DFT results

[TASK] interstitial Ag near the interface of amorphous HfO2 on amorphous InGaZn4O7, 3.7 Å into the amorphous InGaZn4O7 from interface 2, bonded to 4 O at charge +5, bonded to 3 O + 3 Zn at charge +1 (remark: one site in one model; includes a wider rearrangement of the stack; involves a charge at which the stack's own anions bond to each other; the defect moves or rebonds away from this site; its depth differs with its charge): U_eff (q = +3) = -0.28 eV, U_eff (q = +2) = 0.23 eV
[r2SCAN] O interstitial near the SiO₂/Si₃N₄ interface, host a-SiO₂, depth from interface 2: 0.5 Å, bonded neighbors: 2 Si at q = +2, 2 Si at q = -2 (remark: one site in one model; includes a wider rearrangement of the stack; the defect moves or rebonds away from this site; not converged with the cell's size; the same calculation in HSE06 missed its lab check): U_eff (q = +1) = 1.02 eV
[TASK] an O vacancy near the interface of SiO2 on the polar faces of 4H-SiC (model 3), 0.8 Å into the amorphous SiO2 from interface 1, the Si face, (0001), of 4H-SiC against SiO2, at a site bonded to 2 Si (remark: one site in one model; the carrier is trapped on other atoms nearby; the same calculation in HSE06 missed its lab check): U_eff (q = 0) = 4.65 eV
[r2SCAN] Ga vacancy near the interface of coherently strained Al₀.₂₅Ga₀.₇₅N on GaN(0001), 4.2 Å into the GaN from interface 2 (N-face (000-1) GaN against Al₀.₂₅Ga₀.₇₅N), site bonded to 4 N (remark: one site in one model; the defect moves or rebonds away from this site; includes a wider rearrangement of the stack; the same calculation in HSE06 missed its lab check): U_eff (q = +3) = 0.75 eV